DFT results

ZrP2 [Pnma], r2SCAN structure, axes b < a < c by PBEsol + Boltzmann transport with a constant relaxation time (remark: the same calculation in r2SCAN missed its lab check on Hall coefficients for a constant mean free path; the mean Hall coefficient's sign depends on the scattering that is assumed; so anisotropic that a polycrystal's value can lie far from the mean) → ordinary weak-field Hall coefficient at 295 K (negative if electron-like) (field along a) 22.7 ×10⁻¹⁰ m³/C, ordinary weak-field Hall coefficient at 295 K (negative if electron-like) (field along b) -35.1 ×10⁻¹⁰ m³/C, ordinary weak-field Hall coefficient at 295 K (negative if electron-like) (field along c) 0.328 ×10⁻¹⁰ m³/C, ordinary weak-field Hall coefficient at 295 K (negative if electron-like) (averaged over directions) -4.00 ×10⁻¹⁰ m³/C
Ca2Pd2In [C2/c], r2SCAN structure, axes b < c < a by r2SCAN + SOC + Boltzmann transport with a constant relaxation time (remark: the same calculation in r2SCAN missed its lab check on Hall coefficients for a constant mean free path; the mean Hall coefficient's sign depends on the scattering that is assumed) → ordinary weak-field Hall coefficient at 295 K (negative if electron-like) (averaged over directions) -3.61 ×10⁻¹⁰ m³/C
Zr₅AgIn₃ [No. 193], r2SCAN-relaxed structure by PBEsol + Boltzmann transport with a constant mean free path (remark: the same calculation in r2SCAN missed its lab check; a component's sign depends on the scattering that is assumed; so anisotropic that a polycrystal's value can lie far from the mean) → ordinary weak-field Hall coefficient at 295 K (negative if electron-like) (field along a) 0.573 ×10⁻¹⁰ m³/C, ordinary weak-field Hall coefficient at 295 K (negative if electron-like) (field along c) 4.34 ×10⁻¹⁰ m³/C, ordinary weak-field Hall coefficient at 295 K (negative if electron-like) (averaged over directions) 1.83 ×10⁻¹⁰ m³/C
Sn4P3 [R-3m], r2SCAN structure by PBEsol + Boltzmann transport with a constant mean free path (remark: the same calculation in r2SCAN missed its lab check; the mean Hall coefficient's sign depends on the scattering that is assumed) → ordinary weak-field Hall coefficient at 295 K (negative if electron-like) (field along a) 2.21 ×10⁻¹⁰ m³/C, ordinary weak-field Hall coefficient at 295 K (negative if electron-like) (field along c) 3.30 ×10⁻¹⁰ m³/C, ordinary weak-field Hall coefficient at 295 K (negative if electron-like) (averaged over directions) 2.57 ×10⁻¹⁰ m³/C
CaPtGe₂ [No. 71], relaxed using the r2SCAN functional, a the shortest axis and c the longest by LAK + Boltzmann transport with a constant relaxation time (remark: the same calculation in r2SCAN missed its lab check on Hall coefficients for a constant mean free path; a component's sign depends on the scattering that is assumed; so anisotropic that a polycrystal's value can lie far from the mean) → ordinary weak-field Hall coefficient at 295 K (negative if electron-like) (field along a) -3.05 ×10⁻¹⁰ m³/C, ordinary weak-field Hall coefficient at 295 K (negative if electron-like) (field along b) 1.93 ×10⁻¹⁰ m³/C, ordinary weak-field Hall coefficient at 295 K (negative if electron-like) (field along c) 0.736 ×10⁻¹⁰ m³/C, ordinary weak-field Hall coefficient at 295 K (negative if electron-like) (averaged over directions) -0.129 ×10⁻¹⁰ m³/C
Sc₃RhC₄ [No. 12], structure optimized with r2SCAN, axes chosen so that b > a > c by r2SCAN + Boltzmann transport with a constant mean free path (remark: this method missed its lab check; so anisotropic that a polycrystal's value can lie far from the mean) → ordinary weak-field Hall coefficient at 295 K (negative if electron-like) (averaged over directions) 13.0 ×10⁻¹⁰ m³/C
NbRh₃ [No. 221], r2SCAN-relaxed structure by r2SCAN + SOC + Boltzmann transport with a constant relaxation time (remark: the same calculation in r2SCAN missed its lab check on Hall coefficients for a constant mean free path) → ordinary weak-field Hall coefficient at 295 K (negative if electron-like) 2.80 ×10⁻¹⁰ m³/C
Cu₃AsS₄ [No. 215], r2SCAN-relaxed structure by r2SCAN + Boltzmann transport with a constant mean free path (remark: this method missed its lab check; the mean Hall coefficient's sign depends on the scattering that is assumed) → ordinary weak-field Hall coefficient at 295 K (negative if electron-like) 9.97 ×10⁻¹⁰ m³/C
famatinite-type Cu₃AsSe₄, r2SCAN-relaxed structure by HSE06 + Boltzmann transport with a constant mean free path (remark: the same calculation in r2SCAN missed its lab check; its Fermi surface is small, so slight doping could change this greatly; a component's sign depends on the scattering that is assumed) → ordinary weak-field Hall coefficient at 295 K (negative if electron-like) (field along a) 29.6 ×10⁻¹⁰ m³/C, ordinary weak-field Hall coefficient at 295 K (negative if electron-like) (field along c) -15.2 ×10⁻¹⁰ m³/C, ordinary weak-field Hall coefficient at 295 K (negative if electron-like) (averaged over directions) 14.7 ×10⁻¹⁰ m³/C
hexagonal ZrPt₃, r2SCAN-relaxed structure by r2SCAN + Boltzmann transport with a constant relaxation time (remark: this method missed its lab check on Hall coefficients for a constant mean free path; a component's sign depends on the scattering that is assumed; so anisotropic that a polycrystal's value can lie far from the mean) → ordinary weak-field Hall coefficient at 295 K (negative if electron-like) (field along a) 22.5 ×10⁻¹⁰ m³/C, ordinary weak-field Hall coefficient at 295 K (negative if electron-like) (field along c) 67.0 ×10⁻¹⁰ m³/C, ordinary weak-field Hall coefficient at 295 K (negative if electron-like) (averaged over directions) 37.3 ×10⁻¹⁰ m³/C
Y3ReB7 [Cmcm], r2SCAN structure, axes a < c < b by PBEsol + Boltzmann transport with a constant relaxation time (remark: the same calculation in r2SCAN missed its lab check on Hall coefficients for a constant mean free path; the mean Hall coefficient's sign depends on the scattering that is assumed) → ordinary weak-field Hall coefficient at 295 K (negative if electron-like) (field along a) -34.1 ×10⁻¹⁰ m³/C, ordinary weak-field Hall coefficient at 295 K (negative if electron-like) (field along b) -19.2 ×10⁻¹⁰ m³/C, ordinary weak-field Hall coefficient at 295 K (negative if electron-like) (field along c) -3.17 ×10⁻¹⁰ m³/C, ordinary weak-field Hall coefficient at 295 K (negative if electron-like) (averaged over directions) -18.8 ×10⁻¹⁰ m³/C
La₂TeI₂ [No. 166], r2SCAN-relaxed structure by r2SCAN + SOC + Boltzmann transport with a constant relaxation time (remark: the same calculation in r2SCAN missed its lab check on Hall coefficients for a constant mean free path; without dispersion, so weakly bound layers or chains may lie too far apart; the mean Hall coefficient's sign depends on the scattering that is assumed; so anisotropic that a polycrystal's value can lie far from the mean; numerically unsure, as it hardly conducts in one direction) → ordinary weak-field Hall coefficient at 295 K (negative if electron-like) (field along a) 7.20 ×10⁻¹⁰ m³/C, ordinary weak-field Hall coefficient at 295 K (negative if electron-like) (field along c) -1.06 ×10⁻¹⁰ m³/C, ordinary weak-field Hall coefficient at 295 K (negative if electron-like) (averaged over directions) 4.45 ×10⁻¹⁰ m³/C